Fe2 In3 La3 [#12]
functional: DFT (r2SCAN)
elastic tensor component C46: -1.8 GPa

Ba1 Ga4 O7 [#31]
functional: DFT (r2SCAN)
elastic tensor component C11: 81.9 GPa
elastic tensor component C12: 27.9 GPa
elastic tensor component C13: 19.7 GPa
elastic tensor component C22: 81.5 GPa
elastic tensor component C23: 21.6 GPa
elastic tensor component C33: 74.4 GPa

Co3 Cu1 Sb12 [#148]
functional: DFT (r2SCAN)
elastic tensor component C15: 0.8 GPa

NiIr3 [C2/m]
functional: DFT (r2SCAN)
elastic tensor component C46: 35.9 GPa

AlSbO₄ (aluminum antimonate) [#65]
functional: DFT (r2SCAN)
elastic tensor component C44: 159 GPa
elastic tensor component C55: 120 GPa
elastic tensor component C66: 68.7 GPa

PbO [P63mc]
functional: r2SCAN+rVV10
elastic tensor component C11: 57.2 GPa
elastic tensor component C12: 57.4 GPa
elastic tensor component C13: 15.1 GPa
elastic tensor component C33: 29.9 GPa
elastic tensor component C44: 11.2 GPa

Ho2Co2Al [Immm]
functional: DFT (r2SCAN)
elastic tensor component C44: 23.9 GPa
elastic tensor component C55: 41.7 GPa
elastic tensor component C66: 37.1 GPa

antiperovskite Ca₃SbN
functional: DFT (r2SCAN)
elastic tensor component C11: 134 GPa
elastic tensor component C12: 26.9 GPa
elastic tensor component C44: 54.3 GPa

Ca1 Ga4 O7 [#15]
functional: DFT (r2SCAN)
elastic tensor component C44: 43.2 GPa
elastic tensor component C55: 38.7 GPa
elastic tensor component C66: 21.7 GPa
elastic tensor component C15: 10.1 GPa
elastic tensor component C25: -1.0 GPa
elastic tensor component C35: -8.5 GPa

Cr1 Ni1 Se4 [#12]
functional: r2SCAN+rVV10
elastic tensor component C46: -11.5 GPa

B1 Ir1 Rh2 Sc1 [#123]
functional: DFT (r2SCAN)
elastic tensor component C11: 432 GPa
elastic tensor component C12: 114 GPa
elastic tensor component C13: 119 GPa
elastic tensor component C33: 487 GPa
elastic tensor component C44: 92.1 GPa
elastic tensor component C66: 78.2 GPa

Zr6SnC [R-3]
functional: DFT (r2SCAN)
elastic tensor component C11: 174 GPa
elastic tensor component C12: 65.5 GPa
elastic tensor component C13: 75.8 GPa
elastic tensor component C33: 194 GPa
elastic tensor component C44: 50.2 GPa
elastic tensor component C14: 5.7 GPa

CaLa5Te6 [C2/m]
functional: r2SCAN+rVV10
elastic tensor component C46: 25.1 GPa

C₁₁H₁₃N₃O₉Zn [#2]
functional: r2SCAN+rVV10
elastic tensor component C45: 0.3 GPa
elastic tensor component C46: 1.3 GPa
elastic tensor component C56: 1.5 GPa

CrV2MoO6 [R3]
functional: r2SCAN+U
elastic tensor component C15: 7.8 GPa

CaScFe2Si2C [Cm]
functional: DFT (r2SCAN)
elastic tensor component C11: 172 GPa
elastic tensor component C12: 60.0 GPa
elastic tensor component C13: 46.7 GPa
elastic tensor component C22: 208 GPa
elastic tensor component C23: 37.9 GPa
elastic tensor component C33: 192 GPa

TiWB2 [Pmc21]
functional: DFT (r2SCAN)
elastic tensor component C44: 234 GPa
elastic tensor component C55: 281 GPa
elastic tensor component C66: 231 GPa

Au2 La8 Pt1 [#12]
functional: DFT (r2SCAN)
elastic tensor component C46: 2.8 GPa

Au2 Ba1 S4 Si1 [#23]
functional: r2SCAN+rVV10
elastic tensor component C11: 95.5 GPa
elastic tensor component C12: 37.0 GPa
elastic tensor component C13: 23.8 GPa
elastic tensor component C22: 40.9 GPa
elastic tensor component C23: 28.0 GPa
elastic tensor component C33: 57.0 GPa

LiFeSi2O6 [C2/c]
functional: r2SCAN+U
elastic tensor component C11: 173 GPa
elastic tensor component C12: 88.8 GPa
elastic tensor component C13: 71.7 GPa
elastic tensor component C22: 167 GPa
elastic tensor component C23: 83.3 GPa
elastic tensor component C33: 289 GPa

BaMgCuGe2 [I-4m2]
functional: DFT (r2SCAN)
elastic tensor component C11: 108 GPa
elastic tensor component C12: 36.0 GPa
elastic tensor component C13: 36.7 GPa
elastic tensor component C33: 94.1 GPa
elastic tensor component C44: 51.6 GPa
elastic tensor component C66: 38.5 GPa

Ir1 Ni1 Si1 [#216]
functional: DFT (r2SCAN)
elastic tensor component C11: 385 GPa
elastic tensor component C12: 157 GPa
elastic tensor component C44: 73.7 GPa

B4 Ir4 Pd1 [#2]
functional: DFT (r2SCAN)
elastic tensor component C44: 85.7 GPa
elastic tensor component C55: 83.5 GPa
elastic tensor component C66: 58.9 GPa
elastic tensor component C14: 9.6 GPa
elastic tensor component C15: 23.9 GPa
elastic tensor component C16: 1.5 GPa

Mg2 Mn1 N4 Nb1 [#10]
functional: DFT (r2SCAN)
elastic tensor component C44: 80.8 GPa
elastic tensor component C55: 124 GPa
elastic tensor component C66: 76.8 GPa
elastic tensor component C15: -4.9 GPa
elastic tensor component C25: -33.2 GPa
elastic tensor component C35: -18.3 GPa